Calculations on CHCHC(CHC)CHCH adsorbed on the Ni(111) surface with rev-vdW-DF2 yield a shortest C–Ni bond length between adsorbate and surface of 1.80 Å and a max. C-C bond length (adsorbate) of 1.46 Å.

With rev-vdW-DF2, we obtain for the CH$_3$CHCHC(CH$_3$)O adsorbate on the Al/Ni-terminated NiAl(110) facet a shortest C–Ni bond length between adsorbate and surface of 1.97 Å, a shortest O–Al bond length between adsorbate and surface of 1.91 Å, a max. C-C bond length (adsorbate) of 1.52 Å and a C–O bond length in the adsorbate of 1.44 Å.